DFT results

1. LiBa2IO6 (space group Fm-3m): DFT-r2SCAN decomposition energy per O2 released 2.84 eV per molecule, mass loss as O2 in the first decomposition step 12.7 %
2. CaPtO3 (space group Cmcm), species: O2, start: crystal: DFT-r2SCAN decomposition energy per O2 released 2.45 eV per molecule, mass loss as O2 in the first decomposition step 5.7 %